DFT results

According to HSE06-D3(BJ)//r2SCAN+rVV10, the reaction O-H* + HfCl4 → O-HfCl3* + HCl at a full inhibitor layer of trimethoxy(phenyl)silane (bound by SiPh(OMe)3 + H* → SiC8H11O2* + CH4O; 2.1 per nm²) on amorphous SiO₂ surface with an OH density of 4.1 nm⁻² (1.45 nm² cell) (remark: not checked against measurements; one patch of a glass that a learned potential made; the slab has a lower form) has a transition-state energy (relative to the separated reactants) of -0.68 eV, an activation barrier (from the adsorbed state) of 0.73 eV, a shift of the transition-state energy by the inhibitor (inhibited less uninhibited surface, each at its best site) of 0.06 eV, a reaction energy (from the separated reactants to the adsorbed products) of -0.86 eV and a reaction energy (from the separated reactants to the separated products) of -0.60 eV.
At the transition-state theory on r2SCAN-D4//PBE0-D3(BJ) level, the gas-phase reaction As(NHMe)3 → AsH(NHMe)2 + HN=CH2 (remark: not checked against measurements) shows a log10 of the high-pressure rate constant in s⁻¹ (200 °C) of -8.0, a log10 of the high-pressure rate constant in s⁻¹ (300 °C) of -4.3 and a log10 of the high-pressure rate constant in s⁻¹ (400 °C) of -1.7.
At the DD-r2SCAN level, Se on N's site in β-Si3N4 (P63/m) (in its lowest form at each charge) (remark: a doubtful state; not checked against measurements) shows a lowest principal value of the elastic dipole (positive if it expands the crystal) (charge -1, Fermi level at the valence band top) of 10.5 eV, a middle principal value of the elastic dipole (positive if it expands the crystal) (charge -1, Fermi level at the valence band top) of 21.6 eV and a highest principal value of the elastic dipole (positive if it expands the crystal) (charge -1, Fermi level at the valence band top) of 32.1 eV.
At the B3LYP-D4/C-PCM level, the aqueous cleavage of the B-O bond of B(OH)2-OSi(OH)3 (a cluster model of borosilicate glass) by NH2OH (by its O) (3 further explicit waters, etchant at 1 mol/L, associative path) (remark: this method missed its lab check) shows a Gibbs energy rise at 25 °C (between the two points that set ωB97M-V's barrier) of 45.1 kJ/mol.
At the RPBE//r2SCAN+rVV10 level, monolayer MoS₂ with 2.9 Cl per nm² adsorbed (1.40 nm² cell) (remark: a rebuilt layer, which a real surface needn't reach; this coverage is unstable against its neighbours, or a lower structure was missed) shows a shift of the vacuum level from the unmodified surface (against the potential deep in the slab) of 0.38 eV.
At the scalar-relativistic Hartree-Fock level, an isolated pair of neutral Mg and Zr atoms (lowest electronic state found, relative to the separate atoms) (remark: not checked against measurements) shows an interaction energy (1.1 Å apart) of 69.40 eV, an interaction energy (1.2 Å apart) of 47.77 eV, an interaction energy (1.3 Å apart) of 33.03 eV, an interaction energy (1.4 Å apart) of 23.15 eV, an interaction energy (1.5 Å apart) of 16.58 eV and an interaction energy (1.6 Å apart) of 12.19 eV.
At the HSE06 on r2SCAN geometries level, a Zn atom (bonded to 4 O; 3.24 Å from the defect) at an O vacancy holding one H (charge -1; as H on metal; the missing O was bonded to 1 Ga and 3 Zn; nearest metals Ga at 1.7 Å, Zn at 2.0 Å, Zn at 2.5 Å, Zn at 2.6 Å and Zn at 3.3 Å) in non-crystalline In–Ga–Zn oxide with [In]:[Ga]:[Zn] = 1:1:4 (remark: such values missed their lab check; a learned potential made the glass; it may ionize in a larger cell; metals trap two of the electrons, and in HSE06 such forms are almost never as stable as charge +1; includes a lasting rearrangement of the glass) shows a quadrupole coupling C_Q of ⁶⁷Zn of -21.0 MHz.
According to PBEsol ΔSCF on r2SCAN+rVV10 geometries, a C atom (bonded to O and W; one of 4 alike) of intact adsorbed W(CO)6 on bare Cu(111) (coverage 1.14 per nm²) (remark: its lab check passed, but had no case like this; at best metastable, as a reacted form is lower) has a core-level C 1s binding energy (from the Fermi level, calibrated to one measured line) of 286.32 eV.
According to r2SCAN with HSE06 band edges, As at the O position (As_O) in zircon-type hafnium(IV) silicate (in the growth that favours it most, with chemical potentials relative to the elements of 0 eV for As and -4.47 eV for O) (remark: an unsure finite-size correction; not converged with the cell's size; not checked against measurements) has a formation energy with Fermi level at valence band top (charge +5) of -8.17 eV.
According to r2SCAN + spin-orbit coupling, Lu₈Te (#189) (r2SCAN structure) has a mean Fermi velocity of 3.23 ×10⁵ m/s.
At the r2SCAN + Boltzmann transport level, Au3Cd (Pm-3m) (remark: this method missed its lab check) shows an electron mean free path at 295 K, as ρλ over the phonon-limited resistivity of 14.2 nm and a current-weighted electron mean free path at 295 K of 14.7 nm.
At the r2SCAN ΔSCF level, an O atom (neighbours Zn at 1.87 Å (which has 3 O), In at 2.09 Å (5 O), In at 2.10 Å (5 O)) in low-density a-InGaZnO₄ model with ρ = 4.75 g·cm⁻³ (defect-free, quenched sample 4) (remark: not checked against measurements; a learned potential made the glass) shows a core-level O 1s binding-energy shift (relative to its element's mean in the defect-free film) of -0.09 eV.